Calculated properties

hybrid DFT (HSE06) run on W substituting for Zn, with H added, near the a-HfO2/a-InGaZn4O7 interface, distance from interface 1 into the amorphous HfO2: 0.3 Å (remark: one site in one model) finished: total spin magnetization in charge state +2 = 1 μ_B, maximum on-site spin moment from Hirshfeld partitioning, on W, charge state +2 = 0.69 μ_B
DD-r2SCAN run on monoclinic ZrO2 (P21/c), Ga_{Zr}, total spin moment of 2 μB in the +1 charge state and 1 μB in the 0 charge state, with a metastable structure in the +1 charge state (remark: the same atoms are lower as another defect; from an extrapolated curve; such values missed their lab check) finished: reorganisation energy λ for q = +1, starting at the q = 0 equilibrium geometry = 1.02 eV, Huang–Rhys factor in charge state +1, starting from the geometry of charge state 0 = 26
binary-encounter-Bethe (BEB) theory on G0W0 levels//ωB97X-D3(BJ) run on gaseous Ni(MeCp)(OH), name: hydroxo(methylcyclopentadienyl)nickel (remark: not checked against measurements) finished: total electron impact ionisation cross-section at 70 eV = 19.5 Å², total electron impact ionisation cross-section at 100 eV = 19.6 Å², total electron impact ionisation cross-section at 200 eV = 16.6 Å², total electron impact ionisation cross-section at 500 eV = 10.4 Å², total electron impact ionisation cross-section at 1000 eV = 6.49 Å²
DD-PBE0 run on interstitial O in amorphous In-Zn oxide (In:Zn = 2:1), at a site where it rests at charge 0 as a peroxide ion, with O bonded to In at 2.16 Å, In at 2.36 Å, In at 2.43 Å, In at 2.57 Å, and O bonded to In at 2.20 Å, In at 2.31 Å (remark: a learned potential made the glass; not checked against measurements, and a related check on crystals missed; a single hole may be bound too weakly; one site in one model; includes a lasting rearrangement of the glass; a lower form of another sort isn't counted) finished: effective correlation energy U_eff = -0.92 eV
binary-encounter-Bethe (BEB) theory on Hartree-Fock orbitals with an ωB97M-V threshold run on gaseous CBr2, name: dibromomethylene (remark: this method missed its lab check) finished: maximum total electron-impact ionization cross section = 9.54 Å²
RPBE//rev-vdW-DF2 run on AlHCl2* → AlHCl* + Cl* on the Al-terminated NiAl(100) surface (remark: this method puts whole depositions too far uphill) finished: reaction energy E_rxn, non-interacting separate adsorbates = -0.47 eV
PW6B95-D3(BJ)//ωB97X-D3(BJ) run on product complex of the gas-phase ligand exchange Al(N(CH3)2)3 + Si2H6 → AlH(N(CH3)2)2 + CH3N(CH3)SiH2SiH3, total electron spin 0 (remark: not checked against measurements) finished: ΔH(298 K) relative to separated reactants = -56.6 kJ mol⁻¹
ωB97M-V/SMD//B3LYP-D4 with 12 explicit outer waters run on aqueous redox couple [Ni(NH3)3(H2O)3]³⁺/[Ni(NH3)3(H2O)3]²⁺, written as [Ni(NH3)3(H2O)3]³⁺ + e⁻ ⇌ [Ni(NH3)3(H2O)3]²⁺ (remark: the method's mean absolute error on like measurements is 0.19 V) finished: standard reduction potential E° versus the standard hydrogen electrode = 2.11 V